r2SCAN+rVV10 with HSE06 band edges predicts that Fm-3m TiN(100) on Fdd2 TiP2S6(110) (remark: this method failed a lab check: a barrier's change between two metals on one substrate) has an n-type barrier height of 0.35 eV and a p-type barrier height of 1.97 eV.

r2SCAN with HSE06 band edges predicts that cadmium telluride (110) contacted by LaRh2 (remark: this method failed its lab check) has an n-type barrier height of 0.08 eV and a p-type barrier height of 1.17 eV.

r2SCAN+rVV10 with HSE06 band edges predicts that bismuth (0001) in contact with magnesium orthosilicate (100) has an n-type barrier height of 4.11 eV.

r2SCAN+rVV10 with HSE06 band edges predicts that cobalt aluminide (110) in contact with yttrium oxyfluoride (0001) has an n-type barrier height of 3.16 eV.

r2SCAN with hybrid band edges predicts that the interface between a-Ta0.8Nd0.2O2.3 and gallium nitride (remark: a learned potential made the glass; this method failed a lab check: barrier for electrons; 4f levels left out) has a conduction band offset (CBO, Ta0.8Nd0.2O2.3 relative to GaN) of 1.526 eV.

r2SCAN+rVV10 with HSE06 band edges gives cobalt (0001) in contact with beryllium aluminate (100) an n-type barrier height of 5.11 eV.

r2SCAN with HSE06 band edges predicts that gallium nitride (000-1) contacted by PdSn4 (remark: this method failed its lab check) has an n-type barrier height of 1.48 eV and a p-type barrier height of 1.67 eV.

r2SCAN+rVV10 with HSE06 band edges predicts that ruthenium aluminide (111) on top of iron diphosphide (010) (remark: this method failed a lab check: a barrier's change between two metals on one substrate) has an n-type barrier height of 0.41 eV and a p-type barrier height of 1.21 eV.

r2SCAN+rVV10 with HSE06 band edges gives LaRu2 (111) on top of barium chloride (001) (remark: this method failed a lab check: a barrier's change between two metals on one substrate) an n-type barrier height of 1.37 eV and a p-type barrier height of 4.88 eV.

r2SCAN with HSE06 band edges predicts that silicon (111) contacted by La4Rh3 (remark: this method failed its lab check) has an n-type barrier height of 0.28 eV and a p-type barrier height of 0.84 eV.

r2SCAN with HSE06 band edges predicts that Pd2Ge on GaN(10-10) (remark: this method failed its lab check) has an n-type barrier height of 1.25 eV and a p-type barrier height of 1.91 eV.

r2SCAN+rVV10 with HSE06 band edges predicts that actinium (110) on top of magnesium silicon arsenide (101) (remark: this method failed a lab check: a barrier's change between two metals on one substrate) has an n-type barrier height of 0.34 eV and a p-type barrier height of 1.42 eV.